DFT results

According to harmonic transition-state theory on r²SCAN+rVV10//rev-vdW-DF2, the reaction Al(N(CH3)2)2* + TiCpCl3* → Al(N(CH3)2)2Cl* + TiCpCl2* on Al-terminated γ-TiAl(110) (remark: the same calculation in rev-vdW-DF2 missed its lab check on barriers; the energy of spin polarization is rev-vdW-DF2's; close to its periodic image, so may depend on the cell's size; may be too high, as its change with spin is borrowed; a lower minimum lies just before the saddle; the slab's lower magnetic state isn't used) has a log10 of the forward rate constant in s⁻¹ (200 °C, per site at unit coverages) of 13.0, a log10 of the forward rate constant in s⁻¹ (300 °C, per site at unit coverages) of 13.1 and a log10 of the forward rate constant in s⁻¹ (400 °C, per site at unit coverages) of 13.1.
According to harmonic transition-state theory on r²SCAN+rVV10//rev-vdW-DF2, splitting of an adsorbed CN species into atomic C and atomic N, both adsorbed on Ru(0001) (remark: the same calculation in rev-vdW-DF2 missed its lab check on barriers; the barrier may be too low, as DFT didn't follow the whole path) has a log10 of the forward rate constant in s⁻¹ (200 °C) of -2.4, a log10 of the forward rate constant in s⁻¹ (300 °C) of 0.2, a log10 of the forward rate constant in s⁻¹ (400 °C) of 2.1 and a log10 of the backward rate constant in s⁻¹ (300 °C, per site at unit coverages) of -8.4.
According to harmonic transition-state theory on r²SCAN+rVV10//rev-vdW-DF2, the dissociation of adsorbed MoBr2 into adsorbed MoBr and Br on B-precovered Mo(110) (23.2 B atoms per nm²) (1.12 nm² cell) (remark: the same calculation in rev-vdW-DF2 missed its lab check on clean surfaces' barriers; no saddle, as the path falls straight to the products) has a log10 of the forward rate constant in s⁻¹ (200 °C) of 12.3, a log10 of the forward rate constant in s⁻¹ (300 °C) of 12.3, a log10 of the forward rate constant in s⁻¹ (400 °C) of 12.3 and a log10 of the backward rate constant in s⁻¹ (300 °C, per site at unit coverages) of 8.4.
According to harmonic transition-state theory on rev-vdW-DF2, *CH3C(O)CHCHCHCH → *CH2C(O)CHCHCHCH + *H over Rh(111) (remark: this method missed its lab check on barriers) has a log10 of the forward rate constant in s⁻¹ (200 °C) of 9.0, a log10 of the forward rate constant in s⁻¹ (300 °C) of 9.7, a log10 of the forward rate constant in s⁻¹ (400 °C) of 10.2 and a log10 of the backward rate constant in s⁻¹ (300 °C, per site at unit coverages) of 6.6.